DFT results

GaN(10-10) terminated by one NH2 per top Ga and one H per top N, loaded with 6.1 HF/nm² (0.99 nm² supercell) was studied in rev-vdW-DF2//r2SCAN+rVV10, where its change in vacuum level on surface modification, aligned to the potential in the slab interior equals 0.26 eV. Within HSE06//r2SCAN+rVV10, H-passivated Ge(110) slab, one H per top Ge atom, with 2.9 HCl per square nanometre adsorbed on it (1.36 nm² supercell) (remark: a rebuilt layer, which a real surface needn't reach; r2SCAN+rVV10 missed its lab check on level shifts) is found to have a change in vacuum level on surface modification, aligned to the potential in the slab interior of 0.77 eV. Within HSE06//r2SCAN+rVV10, initially bare 4H-SiC(11-20), after adsorbing 3.7 Cl per nm² (1.07 nm² cell) (remark: r2SCAN+rVV10 missed its lab check on level shifts) is found to have a change in vacuum level on surface modification, aligned to the potential in the slab interior of 0.47 eV. Within rev-vdW-DF2//r2SCAN+rVV10, hydroxylated MgO(111), with 13.1 bridging OH per nm², after adsorbing 4.4 HCl per nm² (0.92 nm² cell) (remark: a rebuilt layer, which a real surface needn't reach) is found to have a change in vacuum level on surface modification, aligned to the potential in the slab interior of 3.28 eV. the 2×1-reconstructed Si0.5Ge0.5(100) surface, one H on each dimer atom, after it has adsorbed 3.3 HCl per nm² (1.23 nm² supercell) was studied in HSE06//r2SCAN+rVV10 (remark: a rebuilt layer, which a real surface needn't reach; one random arrangement of the alloy; r2SCAN+rVV10 missed its lab check on level shifts), where its change in vacuum level on surface modification, aligned to the potential in the slab interior equals 0.48 eV. Within r2SCAN+rVV10, AlN(10-10) terminated by one NH2 per top Al and one H per top N, loaded with 8.6 HCl/nm² (0.93 nm² supercell) (remark: a rebuilt layer, which a real surface needn't reach) is found to have a change in vacuum level on surface modification, aligned to the potential in the slab interior of 1.14 eV. initially bare α-Al2O3(0001), after replacing 2.9 O per nm² by 2 Br each (1.37 nm² cell) was studied in r2SCAN+rVV10 (remark: a rebuilt layer, which a real surface needn't reach), where its change in vacuum level on surface modification, aligned to the potential in the slab interior equals 1.96 eV. Within HSE06//r2SCAN+rVV10, rearranged bare monoclinic ZrO2(001) after adsorption of 5.6 HBr/nm² (1.07 nm² supercell) (remark: a rebuilt layer, which a real surface needn't reach) is found to have a change in vacuum level on surface modification, aligned to the potential in the slab interior of 0.29 eV. 4.5 nm⁻² HCl adsorbed on β-Si3N4(10-10) with 4.5 nm⁻² NH2 and 4.5 nm⁻² NH (1.32 nm² supercell) was studied in rev-vdW-DF2//r2SCAN+rVV10, where its change in vacuum level on surface modification, aligned to the potential in the slab interior equals 1.03 eV. Within rev-vdW-DF2//r2SCAN+rVV10, initially bare rutile TiO2(110), after replacing 5.2 O per nm² by S (1.15 nm² supercell) (remark: sensitive to the slab's thickness) is found to have a change in vacuum level on surface modification, aligned to the potential in the slab interior of 0.40 eV. Si(111)-(2×2) with adatoms and rest atoms and 5.9 HF nm⁻² adsorbed on the initially clean surface (1.53 nm² supercell) was studied in HSE06//r2SCAN+rVV10 (remark: a rebuilt layer, which a real surface needn't reach; r2SCAN+rVV10 missed its lab check on level shifts), where its change in vacuum level on surface modification, aligned to the potential in the slab interior equals 0.72 eV. Within RPBE//r2SCAN+rVV10, initially bare rutile GeO2(110), after replacing 0.9 O per nm² by S (1.07 nm² supercell) (remark: sensitive to the slab's thickness) is found to have a change in vacuum level on surface modification, aligned to the potential in the slab interior of 0.01 eV. Within r2SCAN+rVV10, initially bare tetragonal SrTiO3(001), SrO-ended, after replacing 5.0 O per nm² by 2 Br each (1.21 nm² cell) (remark: a rebuilt layer, which a real surface needn't reach) is found to have a change in vacuum level on surface modification, aligned to the potential in the slab interior of 2.27 eV. hexagonal La2O3 (0001), bare before modification, with 3.3 O/nm² substituted by 2 Cl each (1.20 nm² supercell) was studied in HSE06//r2SCAN+rVV10 (remark: a rebuilt layer, which a real surface needn't reach), where its change in vacuum level on surface modification, aligned to the potential in the slab interior equals 1.66 eV. monolayer MoS2, after adsorbing 8.6 Cl per nm² (1.40 nm² cell) was studied in HSE06//r2SCAN+rVV10 (remark: a rebuilt layer, which a real surface needn't reach; its electronic state is in doubt), where its change in vacuum level on surface modification, aligned to the potential in the slab interior equals 0.54 eV. Within HSE06//r2SCAN+rVV10, diamond(111), with one H on each top C atom, after replacing 18.3 H per nm² by F (0.88 nm² supercell) (remark: r2SCAN+rVV10 missed its lab check on level shifts) is found to have a change in vacuum level on surface modification, aligned to the potential in the slab interior of 4.97 eV. initially bare α-quartz SiO2(0001), closed by siloxane bridges, after replacing 7.0 O per nm² by S (1.44 nm² cell) was studied in HSE06//r2SCAN+rVV10, where its change in vacuum level on surface modification, aligned to the potential in the slab interior equals -0.04 eV. the HCl/wz-ZnO(10-10) adsorption system (3.0 molecules nm⁻², initially bare surface) (1.34 nm² supercell) was studied in HSE06//r2SCAN+rVV10, where its change in vacuum level on surface modification, aligned to the potential in the slab interior equals 0.51 eV. InP(110) slab, initially bare, with Br surface coverage of 1.4 atoms per square nanometre (1.47 nm² supercell) was studied in HSE06//r2SCAN+rVV10 (remark: r2SCAN+rVV10 missed its lab check on level shifts), where its change in vacuum level on surface modification, aligned to the potential in the slab interior equals 0.41 eV.